DFT results

| formula | method | remark | log10 k_f(200 °C) in s⁻¹ | log10 k_f(300 °C) in s⁻¹ | log10 k_f(400 °C) in s⁻¹ | base-10 logarithm of the per-site reverse rate constant in s⁻¹ at 300 °C and unit coverages |
|---|---|---|---|---|---|---|
| dissociation of adsorbed cyclo[C(C)CHCHCHCH] into cyclo[C(C)CCHCHCH]* and H* on Rh(211) | harmonic transition-state theory on optB88-vdW//rev-vdW-DF2 | the same calculation in rev-vdW-DF2 missed its lab check on barriers | 4.5 | 6.0 | 7.1 | 8.3 |